Simulation summary

- NaSr2InI5Br (space group P1): r2SCAN meta-GGA one-third of the trace of the high-frequency dielectric tensor 3.462, direction-averaged n(0) 1.861
- NbFeAs (space group F-43m): DFT-LDA formation energy per atom -0.7 eV atom⁻¹
- orthorhombic BaPtTlSn$_{2}$ (space group Imm2, #44): DFT-LDA (remark: doubtful: it includes the strain energy of another functional's geometry) formation energy per atom -0.6 eV atom⁻¹
- SrPtWO6 (space group P312), on the lattice of BaPtWO6: HISS computed electronic band gap 4.2 eV
- tetragonal RhZn$_{2}$Al (space group I$\bar{4}$m2, #119): DFT (PBEsol) second-order elastic constant C$_{13}$ 103.4 GPa, second-order elastic constant C$_{33}$ 243.8 GPa, second-order elastic constant C$_{44}$ 85.37 GPa, direction-averaged Drude plasma frequency 5.027 eV, intraband plasma frequency ω$_{p}$ (E ∥ ab) 5.347 eV, ω$_{p}$ ∥ c 4.316 eV
- trigonal Ga$_{3}$AlN$_{2}$P$_{2}$ (space group P3m1, #156), +1.5% strain along [11$\bar{2}$0], no Poisson relaxation: vdW-DF-C09 computed electronic band gap 0.0 eV
- trigonal MgCd$_{2}$S$_{3}$ (space group P3m1, #156), (0001)-plane biaxial strain: +1.2%: GLLB-SC hole effective mass m$_{h}$* harmonically averaged over directions 0.500 mₑ
- LiZn2ScSe4 (space group I-42m), at 1 GPa: r2SCAN meta-GGA computed minimum direct energy gap 2.624 eV
- Ca4As2BrI (space group R-3m), +3% shear strain between [11-20] and [1-100]: DFT (PBEsol) ε(0) 13
- InAl3P4 (space group P-4m2), at 0.5 GPa: DFT (PBEsol) (remark: without LO-TO splitting) highest Γ-point phonon frequency 453 1/cm
- hexagonal HfMoS$_{2}$Te$_{2}$ (space group P$\bar{6}$m2, #187): r²SCAN+rVV10 lowest optical-branch frequency at the BZ center (negative for an imaginary mode) 22.10 1/cm
- cubic HfPtNiIn (space group F$\bar{4}$3m, #216): DFT (PBEsol) B$_{0}$ 176 GPa